Within transition-state theory on HSE06-D3(BJ)//r²SCAN+rVV10, bis(ethylcyclopentadienyl)ruthenium adsorbed on a full inhibitor layer of (dimethylamino)trimethylsilane (bound by SiMe3(NMe2) → SiC3H9* + C2H6N*; 0.7 per nm²) on dried amorphous SiO2, with strained, exposed Si and 1.4 free OH per nm² (1.45 nm² cell) (remark: not checked against measurements; one patch of a glass that a learned potential made; the slab has a lower form; with estimated vibrations) is found to have a kB T² d ln k_des/dT for molecular desorption at 250 °C of 1.05 eV, a log10 of the rate coefficient for molecular desorption in s⁻¹ at 150 °C of 5.7, a log10 of the rate coefficient for molecular desorption in s⁻¹ at 250 °C of 8.1 and a log10 of the rate coefficient for molecular desorption in s⁻¹ at 350 °C of 9.7. Bis(ethylcyclopentadienyl)ruthenium adsorbed on clean (100) facet of Cu (1.01 nm² cell) was studied in transition-state theory on optB88-vdW//r²SCAN+rVV10 (remark: not checked against measurements; crowded by its periodic images), where its kB T² d ln k_des/dT for molecular desorption at 250 °C equals 0.97 eV, its log10 of the rate coefficient for molecular desorption in s⁻¹ at 150 °C equals 5.5, its log10 of the rate coefficient for molecular desorption in s⁻¹ at 250 °C equals 7.8, its log10 of the rate coefficient for molecular desorption in s⁻¹ at 350 °C equals 9.2 and its log10 of the rate coefficient for molecular desorption in s⁻¹ at 450 °C equals 10.3. Within transition-state theory on rev-vdW-DF2//r²SCAN+rVV10, H2O adsorbed on a full inhibitor layer of butyltrihydroxysilane (bound by Si(nBu)(OH)3 + NH2* → SiC4H11O3* + NH3; 3.4 per nm²) on amorphous Si3N4 with 4.3 NH2 and 4.3 NH per nm² (1.16 nm² cell) (remark: r2SCAN+rVV10 missed its lab check on layers' densities and losses; one patch of a glass that a learned potential made; the slab has a lower form) is found to have a kB T² d ln k_des/dT for molecular desorption at 250 °C of 0.40 eV, a log10 of the rate coefficient for molecular desorption in s⁻¹ at 150 °C of 11.7 and a log10 of the rate coefficient for molecular desorption in s⁻¹ at 250 °C of 12.7. Within transition-state theory on optB88-vdW//r²SCAN+rVV10, (cyclopentadienyl)tris(dimethylamido)hafnium adsorbed on a-HfO₂ with 6.7 F/nm² (1.19 nm² cell) (remark: not checked against measurements; one patch of a glass that a learned potential made; the slab has a lower form) is found to have a kB T² d ln k_des/dT for molecular desorption at 250 °C of 2.02 eV, a log10 of the rate coefficient for molecular desorption in s⁻¹ at 150 °C of -1.0, a log10 of the rate coefficient for molecular desorption in s⁻¹ at 250 °C of 3.6, a log10 of the rate coefficient for molecular desorption in s⁻¹ at 350 °C of 6.7 and a log10 of the rate coefficient for molecular desorption in s⁻¹ at 450 °C of 9.0.